| Crystal | Symmetry | System | Method | Remark | Result | lab value |
|---|---|---|---|---|---|---|
| Mn₅Co₆Al | Cmmm | - | SevenNet-l3i5 (machine-learned potential) | without LO-TO splitting | highest optical phonon frequency at Γ 328 1/cm | - |
| NaBaTiBiO₆ | F-43m | - | HSE | doubtful | hole effective mass mh* harmonically averaged over directions 1.267 m₀ | - |
| ZrSn₂PtSe₈ | P2/m | at 2 GPa | LAK | - | computed band gap 0.6 eV | - |
| LiNbIrAl | P-42m | - | r²SCAN | - | DOS near EF (about ±0.4 eV) 0.197 states/eV per atom | - |
| NaHg | R-3m | - | rSCAN | doubtful: it includes the strain energy of another functional's geometry | enthalpy of formation -0.2 eV per atom | NaHg (Cmcm): formation enthalpy = -43 kJ/mol, or -0.223 eV/atom (298 K) |
| Ti₆Co₅Ir | Immm | -2% uniaxial strain along [010] | PET-OMat-S (machine-learned potential) | - | strain energy Es 2.565 meV per atom; uniaxial stress (tension positive) -2.950 GPa | - |
| IrBiTe | Pmn21 | - | GGA-PBEsol | - | V/N 24 A^3/atom | - |
| TaPt2 | Immm | - | GGA-PBEsol | - | lowest Γ-point phonon frequency excluding acoustic modes (imaginary reported as negative) 109.5 1/cm | - |